Calculated properties

Compound  Case  Functional  Remark  Energy relative to the bulk rutile (P42/mnm) phase [meV per cation]  Energy of the crystal that it was cut from relative to the bulk rutile (P42/mnm) phase [meV per cation]
free-standing brookite TiO2 nanosheet with (210) faces and 2 cation layers  hkl relative to a 9.2 Å × 5.4 Å × 5.1 Å cell, unpassivated  LDA on r²SCAN+rVV10 geometries  not checked against measurements; these methods wrongly put other TiO2 phases below rutile  459.7  -31.7